DFT results

When Sc2HfN3 (space group Immm) is calculated with rev-vdW-DF2, the formation energy is -2.2 eV/atom.
When Ge2MgSe2Te (space group Immm, no. 71) is calculated with r2SCAN+rVV10 (remark: doubtful: the gap is so narrow that the bands may be inverted), the effective mass of electrons is 0.24 mₑ.